Calculated properties

compound; case; method; remark; C_Q (e²qQ/h) of ¹⁷O [MHz]; quadrupole asymmetry parameter η
InGaZnO4 quenched into the amorphous state at 270 K ps⁻¹; "O atom (bonded to 2 Ga and 2 Zn; 3.20 Å from the defect) at an O vacancy holding two H (charge 0; as two H on metals; the missing O was bonded to 1 In, 1 Ga and 2 Zn; nearest metals Ga at 1.8 Å, Zn at 2.0 Å, In at 2.2 Å, Zn at 2.3 Å and In at 3.6 Å)"; DFT (r2SCAN); "such values missed their lab check; a learned potential made the glass"; 4.65; 0.84